DFT results

According to B2GP-PLYP-D3(BJ)//ωB97X-D3(BJ), dissociative electron attachment to gas-phase SiH(SH) producing SiH⁻ and SH (remark: not checked against measurements) has an E_th (thermochemical, 0 K) of 2.61 eV.

At the r²SCAN+rVV10 level, barium and molybdenum co-doped HfO2, monoclinic P21/c polymorph, 6.25% and 6.25% of cation sites respectively (0 GPa, Hf28Ba2Mo2O64 quasirandom supercell, single configuration) (remark: not checked against measurements) shows a calculated VBM–CBM gap (counting any defect levels) of 2.13 eV.

At the CCSD(T)//ωB97X-D3(BJ) level, the gas-phase dissociative ionization e⁻ + SbCl2(OEt) → SbCl2 + OEt⁺ (rearranged) + 2 e⁻ (remark: not checked against measurements) shows an E_th (thermochemical, 0 K) of 9.55 eV.

According to HSE06 on r²SCAN geometries, an O atom (bonded to 1 In, 2 Ga and 1 Zn; 3.26 Å from the defect) at interstitial H (charge -1; as a hydroxyl; nearest metals Ga at 2.2 Å, Ga at 2.3 Å, Ga at 2.6 Å, Zn at 2.7 Å and Ga at 2.8 Å) in a-InGaZnO4 (cooling rate 270 K/ps) (remark: such values missed their lab check; a learned potential made the glass; metals trap two of the electrons, and in HSE06 such forms are almost never as stable as charge +1; includes a lasting rearrangement of the glass) has a nuclear quadrupole coupling constant C_Q of ¹⁷O of -4.06 MHz.